Task: estimate the RPBE ΔSCF on r²SCAN+rVV10 geometries result for a surface Cu atom (bonded to 8 Cu, and to Ge of the adsorbate; level with the adsorbate-free surface's top heavy atom) beside reacted GeH4 (split into GeH3 (on Cu) and H (on Cu)) on clean Cu(100) (θ = 0.99 nm⁻²) (remark: its lab check passed, but had no case like this; other products may be lower).
Answer: core-level Cu 2p3/2 binding energy (from the Fermi level, calibrated to one measured line) 932.73 eV and core-level Cu 2p3/2 binding-energy shift (relative to the substrate's own line) -0.08 eV